β-Si3N4(0001) functionalized with NH2 at 6.0/nm² and NH at 6.0/nm², band of the symmetric N-H stretch of weakly hydrogen-bonded NH2 bonded to Si (3 modes per cell) at the reacting site before the step N-H* + Mo(NtBu)2(NMe2)2 → N-Mo(NtBu)2(NMe2)* + HNMe2, cell covering 1.5 square nanometres / r²SCAN+rVV10 (remark: such values missed their lab check in r2SCAN+rVV10) / harmonic wavenumber (intensity-weighted mean): 3498 cm-1 / harmonic wavenumber with D in place of H: 2529 cm-1
α-cristobalite SiO2(101) surface with 4.9 single silanol groups per nm², band of the skeletal bend at Mo bonded to five C and O (mixed with the skeletal bend at C bonded to Mo and O; 2 modes per cell) at the reacting site after the step Mo(CO)6 → Mo(CO)5* + CO, cell covering 1.6 square nanometres / rev-vdW-DF2 (remark: such values missed their lab check in r2SCAN+rVV10; the product may have lower forms) / harmonic wavenumber (intensity-weighted mean): 618 cm-1
GaN, complex of F in an interstitial position and P substituting for N, charge +1, Cs symmetry, local vibrational mode: the 2nd highest of 4, mainly a stretch of Ga-P, in a phonon gap / RPBE at r²SCAN's lattice (remark: its lab check passed, but had no case like this) / harmonic wavenumber: 479 cm-1
GaSb, complex of a missing Sb atom and Si substituting for Sb, charge +2, Cs symmetry, local vibrational mode: the 3rd highest of 3, mainly a stretch of Ga-Si / RPBE at r²SCAN's lattice / harmonic wavenumber (64-site cell, one k-point): 322 cm-1
hydroxylated monoclinic HfO2(-111), with 2.3 terminal OH and 2.3 bridging OH per nm², band of the torsion of OH bonded to Hf (mixed with the motion of the slab's own bonds; one mode per cell) at the reacting site before the step O-H* + SiCl4 → O-SiCl3* + HCl, 1.3 nm² cell / r²SCAN+rVV10 (remark: such values missed their lab check in r2SCAN+rVV10; less sure, as it couples to atoms that were held) / harmonic wavenumber: 552 cm-1
cubic O3Sc2, complex of H in an interstitial position and H in an interstitial position, charge 0, C1 symmetry, local vibrational mode: the highest of 4, mainly a stretch of H-H / r2SCAN (remark: the structure may be metastable in r2SCAN) / harmonic wavenumber: 4295 cm-1 / harmonic wavenumber (D in place of H at both of the defect's H): 3039 cm-1
otherwise H-covered Si(110), band of the antisymmetric deformation of CH3 bonded to Si (2 modes per cell) at the reacting site after the step SiH3CH3(g) → SiH3* + CH3* (at two bonded surface atoms (bare Si and bare Si)), 1.3 nm² cell / r²SCAN+rVV10 (remark: the product may have lower forms) / harmonic wavenumber (intensity-weighted mean): 1432 cm-1 / harmonic wavenumber with D in place of H: 1034 cm-1
amorphous InGaZnO4 with 6.9 OH per nm², band of the Ga-O stretch of O bonded to Ga and Mo (mixed with the Mo-O stretch of O bonded to Ga and Mo; one mode per cell) at the reacting site before the step O-H* + O-MoO2Cl* → (O)2MoO2* + HCl (earlier: MoO2Cl2 binds at O-H and loses Cl as HCl), 1.2 nm² cell / PBEsol (remark: such values missed their lab check in r2SCAN+rVV10; one small patch, and a learned potential made the glass; less sure, as it couples to atoms that were held) / harmonic wavenumber: 464 cm-1
quartz-type GeO2, complex of N substituting for O and N substituting for O, charge +1, C1 symmetry, local vibrational mode: the 2nd highest of 5, in a phonon gap / HSE06 at r²SCAN's lattice (remark: its lab check passed, but had no case like this) / harmonic wavenumber: 828 cm-1
(110) face of zinc-blende ZnS covered with one H2S per outermost zinc atom, with one in three molecules dissociated into SH and H, band of the Zn-S stretch of SH bonded to Hf and Zn (mixed with the antisymmetric Hf-Cl stretch of Cl bonded to Hf; 2 modes per cell) at the reacting site after the step S-H* + HfCl4 → S-HfCl3* + HCl, cell covering 1.2 square nanometres / PBEsol (remark: the product may have lower forms) / harmonic wavenumber (intensity-weighted mean): 316 cm-1
AsGa, complex of H in an interstitial position and Se substituting for As, charge 0, C3v symmetry, local vibrational mode: the 2nd highest of 2, a bend or wag of H across its bond to Ga, 2-fold degenerate / r2SCAN / harmonic wavenumber: 752 cm-1 / harmonic wavenumber (64-site cell, one k-point): 716 cm-1 / harmonic wavenumber (D in place of the defect's H): 535 cm-1
OZn, complex of Cu substituting for Zn and Al substituting for Zn, charge 0, C1 symmetry, local vibrational mode: the 3rd highest of 7 / r2SCAN (remark: its lab check passed, but had no case like this; the structure may be metastable in r2SCAN) / harmonic wavenumber: 673 cm-1
zircon-type HfO4Si, complex of Ti substituting for Hf and Al substituting for Si, charge -1, Cs symmetry, local vibrational mode: the 2nd highest of 2, in a phonon gap / PBEsol at r²SCAN's lattice (remark: its lab check passed, but had no case like this) / harmonic wavenumber: 768 cm-1
zircon (O4SiZr), complex of Y substituting for Zr and P substituting for Si, charge 0, C2v symmetry, local vibrational mode: the only one / PBEsol at r²SCAN's lattice (remark: its lab check passed, but had no case like this; may lie within the host's longitudinal optical band) / harmonic wavenumber: 1105 cm-1
AlN, complex of interstitial N and B substituting for Al, charge +1, Cs symmetry, local vibrational mode: the highest of 2, mainly a stretch of N-N / HSE06 at r²SCAN's lattice (remark: the ground state's spin is unsure) / harmonic wavenumber: 1541 cm-1
sapphire (Al2O3), complex of N substituting for O and C substituting for O, charge +2, C1 symmetry, local vibrational mode: the highest of 2, shared by the defect's C and N / HSE06 at r²SCAN's lattice (remark: its lab check passed, but had no case like this) / harmonic wavenumber: 1150 cm-1
Mo(110) with 0.5 ML O in threefold hollows, (2×1), band of the symmetric Mo-N stretch of NH2 bonded to two Mo (one mode per cell) at the reacting site after the step NH3 → NH2* + H* (NH3 dissociates at a bond to H), cell covering 1.1 square nanometres / rev-vdW-DF2 (remark: such values missed their lab check in r2SCAN+rVV10; the product may have lower forms) / harmonic wavenumber: 509 cm-1
2H-Se2W (P6_3/mmc, no. 194), complex of P substituting for Se and Mo substituting for W, 2H polytype, at the measured lattice, charge -1, Cs symmetry, local vibrational mode: the 2nd highest of 4 / HSE06 / harmonic wavenumber: 348 cm-1
hexagonal La2O3 (P-3m1), N on O's site, charge -1, at a 4-fold site of O, C3v symmetry, local vibrational mode: the only one, 2-fold degenerate / PBEsol at r²SCAN's lattice (remark: its lab check passed, but had no case like this; may lie within the host's longitudinal optical band) / harmonic wavenumber: 542 cm-1
clean Ru(0001) surface, band of the antisymmetric C-H stretch of CH2 bonded to C and three Ru (one mode per cell) at the reacting site after the step ZnEt2 → ZnEt* + Et*, cell covering 1.0 square nanometres / r²SCAN+rVV10 (remark: such values missed their lab check in r2SCAN+rVV10; the product may have lower forms) / harmonic wavenumber: 2398 cm-1 / harmonic wavenumber with D in place of H: 1769 cm-1
zinc-blende Si0.5Ge0.5 (F-43m, no. 216), complex of O in an interstitial position and Sb substituting for Si, an ordered alloy, charge -1, Cs symmetry, local vibrational mode: the 2nd highest of 8 / RPBE at r²SCAN's lattice / harmonic wavenumber (64-site cell, one k-point): 521 cm-1
MgO, complex of a missing O atom and B substituting for Mg, charge 0, Cs symmetry, local vibrational mode: the 2nd highest of 2, an asymmetric O-B-O stretch / PBEsol at r²SCAN's lattice (remark: its lab check passed, but had no case like this; may lie within the host's longitudinal optical band) / harmonic wavenumber: 779 cm-1
4H-CSi (P6_3mc, no. 186), complex of F in an interstitial position and a missing Si atom, 4H polytype, charge -3, Cs symmetry, local vibrational mode: the only one, mainly a stretch of C-F / RPBE at r²SCAN's lattice (remark: may lie within the host's longitudinal optical band) / harmonic wavenumber: 970 cm-1
clean Ir(111) surface, band of the bend of IrH bonded to 9 Ir (2 modes per cell) at the reacting site after the step OH* → O* + H* (earlier: OH is adsorbed alone), cell covering 1.0 square nanometres / PBEsol (remark: such values missed their lab check in r2SCAN+rVV10; the product may have lower forms) / harmonic wavenumber (intensity-weighted mean): 388 cm-1
GaP, complex of Si substituting for Ga and N substituting for P, charge -1, Cs symmetry, local vibrational mode: the 3rd highest of 8, in a phonon gap / PBEsol at r²SCAN's lattice (remark: its lab check passed, but had no case like this) / harmonic wavenumber (64-site cell, one k-point): 306 cm-1